Simulation summary

* Si(100)-(2×1), with one Cl on each dimer atom, etch step (*Si)2SiCl2 → the surface without it + SiCl2(g) (SiCl2 leaving; once the site has reacted with 1 Cl2), 1.18 nm² cell: transition-state theory on RPBE//r²SCAN+rVV10 (remark: r2SCAN+rVV10 missed its lab check on barriers; includes the strain of a crowded layer; the products lie above the transition state) log10 of the barrier-crossing rate constant in s⁻¹ at 25 °C 5.6, log10 of the barrier-crossing rate constant in s⁻¹ at 250 °C 9.3, log10 of the barrier-crossing rate constant in s⁻¹ at 600 °C 11.3